First-principles data

When WIr₂ (Cmcm) is calculated with LDA, the volume is 14.3 Å³/atom. We ran rev-vdW-DF2 on Cs₃KAuI₂Cl (Pm) (in the unit cell of Cs₃RbAuI₂Cl) and found that its computed band gap is 3.27 eV. We ran r²SCAN+D3(BJ)-ATM on BiGaO3 (Cm) (at 9 GPa) and found that its volume is 11.8 Å³/atom. We ran r2SCAN on Pb6HgSe7 (I4/mmm) (remark: without LO-TO splitting) and found that its highest zone-center phonon frequency is 178 cm-1. When WMoRu₃Rh₃ (Amm2) is calculated with HSE06, the volume is 13.7 Å³/atom. We ran HISS on NaCaYF₆ (P3) and found that its bulk modulus is 87 GPa. We ran r2SCAN on LaTeCl (Pnma) and found that its lowest optical phonon at the zone centre (negative if imaginary) is 60.81 cm⁻¹, its mean lattice thermal conductivity at 300 K is 2.243 W/(m K) and its mean lattice thermal conductivity at 300 K with a single isotope of each element is 2.260 W/(m K). We ran PET-MAD-S 1.6 (machine-learned potential) on Sc₄InN₂S (P6̄m2) and found that its shear modulus (Hill average) is 92.03 GPa, its Young's modulus (Hill average) is 213.9 GPa, its elastic constant C11 is 232.0 GPa, its elastic constant C12 is 45.35 GPa, its elastic constant C13 is 41.51 GPa and its elastic constant C33 is 229.6 GPa. We ran HSE06 on Zr3TiN4O2 (Cm) and found that its density is 5.231 g/cm³, its mean distance to the nearest neighbour is 2.029 Å, its lattice constant a is 10.15 Å, its lattice constant b is 4.217 Å, its lattice constant c is 6.716 Å and its β of the conventional cell is 115.2 °. We ran vdW-DF on ScZr₂Al (I4̄m2) and found that its density of states within about 0.2 eV of the Fermi level is 0.795 states/eV per atom and its mean Fermi velocity is 2.440 10⁵ m/s. When SnGe₅P₆ (Cm) is calculated with r²SCAN+D3(BJ), the lowest optical phonon at the zone centre (negative if imaginary) is 70.71 cm⁻¹. We ran PET-OMAD-S (machine-learned potential) on ordered Al₀.₅Ga₁.₅O₃ (Cm) and found that its bulk modulus is 170 GPa. When CaGe₂O₅ (P1̄) (-2% (100) biaxial strain) is calculated with rigid-ion Morse (force field) (remark: doubtful), the energy relative to the unstrained cell is 8.849 meV/atom and the mean in-plane stress, positive in tension is -6.074 GPa. We ran r2SCAN on ScNi₂Si (P6₃/mmc) and found that its density of states within about 0.2 eV of the Fermi level is 0.486 states/eV per atom. We ran HSE06 on La₂AuAg₃ (Pmm2) (at 2 GPa) and found that its computed band gap is 0.00 eV. When NiSnF6 (R-3) (at 2.5 GPa) is calculated with HSE06, the computed band gap is 5.39 eV. When NaPS₂ (Cc) is calculated with r²SCAN+D3(BJ), the hole mass (harmonic mean over directions) is 1.129 m_e. When AuGaS₂ (I4̄2d) is calculated with r²SCAN+SOC, the volume is 21.0 Å³/atom. We ran PET-OMAD-S+D3(BJ) (machine-learned potential) on ordered GaTe₀.₅Se₀.₅ (P6̄m2) (under uniaxial strain of +2.4% in the [112̄0] direction) and found that its lowest optical phonon at the zone centre (negative if imaginary) is 25.27 cm⁻¹. We ran PBEsol+SOC on L10 IrMn (under uniaxial strain of +1.5% in the [001] direction) and found that its density of states within about 0.4 eV of the Fermi level is 1.102 states/eV per atom, its largest spin moment on one atom is 2.577 μB and its largest orbital moment on one atom, in size is 0.084 μB. We ran MACE-MPA-0 (machine-learned potential) on CdSb₂ (I4₁22) (+0.75% (110) biaxial strain) and found that its volume is 34.0 Å³/atom. We ran HSEsol on Cd₂GeTe₄ (I4̄) and found that its computed band gap is 1.28 eV. When La₂Si₃ (Imm2) is calculated with rSCAN, the density of states within about 0.2 eV of the Fermi level is 0.338 states/eV per atom. We ran LDA on Ba₂SrSiO₅ (I4/mcm) and found that its mean electron effective mass is 1.08 m_e. When GaAl2B2As5 (R3m) (on the lattice of InAl2B2As5) is calculated with r2SCAN, the mean distance to the nearest neighbour is 2.269 Å and the mean distance from the Ga site to its 4 nearest neighbours is 2.432 Å. When AgCu₇ (P4/mmm) is calculated with OFR2, the volume is 12.0 Å³/atom. When MnIr₇ (Fm3̄m) is calculated with SevenNet-0 (machine-learned potential) (remark: not the ground state), the bulk modulus is 328 GPa. When WRuIr₂ (I4/mmm) is calculated with HSE06, the computed band gap is 0.00 eV. We ran LDA on ordered HgS₀.₇₅Te₀.₂₅ (Amm2) and found that its formation energy is -0.21 eV/atom. When AlB3P3As (Pm) is calculated with MN12-SX, the computed band gap is 0.99 eV. We ran MACE-MPA-0 (machine-learned potential) on Pd₃Cu₂Ge (Cmmm) and found that its volume is 14.1 Å³/atom. We ran evGW0@r²SCAN on MgIn₂Se₄ (I4̄2m) and found that its computed band gap is 2.32 eV.